Task: estimate the r2SCAN with HSE06 band edges result for the O_i defect in X2-YSO [C2/c] (in the growth that favours it most).
Answer: E_f(q = +2, EF = E_VBM) -0.02 eV

Task: estimate the r2SCAN shifted to the HSE06 gap result for Ag2RhV2Se6 [P-1].
Answer: static refractive index n(0) 3.15, high-frequency relative permittivity 9.91, RI at 589 nm 3.79, birefringence Δn at long wavelengths 0.287, refractive-index anisotropy at 589 nm 0.935 and threshold energy for direct absorption of 1 per micrometer 1.48 eV

Task: estimate the r²SCAN result for V2OsRbO8 [P-1].
Answer: nearest-neighbour V–O distance 1.61 Å, nearest-neighbour Os–O distance 1.92 Å and nearest-neighbour Rb–O distance 2.98 Å

Q: What does r2SCAN+rVV10 give for InZnAsSe [R3m]?
A: The rms displacement of Se along c at 298 K is 0.106 Å and the rms vibrational amplitude of selenium in a direction perpendicular to c at 298 K is 0.105 Å.

Q: What does r2SCAN+rVV10 give for IrSm6Br10 [P-1]?
A: The total magnetization excluding 4f moments is 0.00 μB per formula unit.

Task: estimate the HSE result for the Ge_P defect in AsP5 [Cm] (site 2a at 0.04 0 0.49).
Answer: (0/-) acceptor level above the valence band 0.05 eV and (0/-) acceptor level below the conduction band 0.72 eV

Q: What does r2SCAN with spin–orbit coupling give for Ti2CoIr2CuIn2 [P-4m2]?
A: The orbital contribution to the Co magnetic moment with spins oriented along the c axis is 0.045 μ_B and the orbital moment per Co atom (M ∥ a) is 0.044 μ_B.

Task: estimate the GW (G0W0 from r2SCAN) result for PtCuBiS3 [P212121].
Answer: computed band gap 1.05 eV

Task: estimate the r²SCAN result for Sr3FeC3N3 [P-3].
Answer: principal component of the electric field gradient at the strontium site 7.25 ×10²¹ V/m², asymmetry parameter η of the Sr EFG tensor 0.49, modulus of the strontium nuclear quadrupole coupling e²Qq/h 53.5 MHz, highest pure quadrupole resonance frequency of strontium 8.74 MHz, principal component of the electric field gradient at the iron site 12.9 ×10²¹ V/m² and asymmetry parameter η of the Fe EFG tensor 0.00

Q: What does r²SCAN give for CoK2Te3O12 [R-3m]?
A: The net spin moment is 0.00 μB/atom.

Q: What does HSE06 with spin–orbit coupling give for GaCoFeTi [F-43m]?
A: The σ/τ at zero doping and T = 600 K is 0.00085 ×10¹⁸ per Ω m s and the σ/τ at zero doping and T = 900 K is 0.043 ×10¹⁸ per Ω m s.

Q: What does r²SCAN give for AuMgSr4 [P21/m]?
A: The asymmetry parameter η of the Mg EFG tensor is 0.51, the principal component of the electric field gradient at the gold site is 6.54 ×10²¹ V/m² and the asymmetry parameter η of the Au EFG tensor is 0.91.

Task: estimate the r2SCAN with HSE06 band edges result for N on O's site in wadsleyite (Mg2SiO4) [Imma] (site 8h at 0 0.01 0.26, in the growth that favours it most).
Answer: E_f(q = 0, EF = E_VBM) 2.57 eV and E_f(q = -1, EF = E_VBM) 5.59 eV

Q: What does r2SCAN with spin–orbit coupling give for IrNiCoV [Pmmm]?
A: The orbital magnetic moment of vanadium with spins along the b axis is -0.018 μ_B, the orbital magnetic moment of nickel with spins along the b axis is 0.001 μ_B, the orbital magnetic moment of iridium with spins along the b axis is 0.049 μ_B and the orbital contribution to the V magnetic moment with spins oriented along the c axis is -0.026 μ_B.

Task: estimate the r2SCAN with spin–orbit coupling result for KMnF3 [Pnma].
Answer: MCA constant 0.0003 MJ/m³ and magnetic anisotropy energy (MAE) 0.0001 meV per magnetic atom

Task: estimate the HSE06 with spin–orbit coupling result for Ta2SnSrO7 [I-4m2].
Answer: ratio of a-axis electrical conductivity to relaxation time at 600 K without doping 3.3e-05 ×10¹⁸ per Ω m s